With PBEsol, we obtain for Cl incorporated on the O sublattice (ClO) in alpha-Ga2O3 (R-3c, #167) (charge +1) an on-site force constant of Cl (softest direction) of 6.6 eV/Å², an on-site force constant of Cl (intermediate direction) of 14.5 eV/Å² and an on-site force constant of Cl (stiffest direction) of 20.4 eV/Å².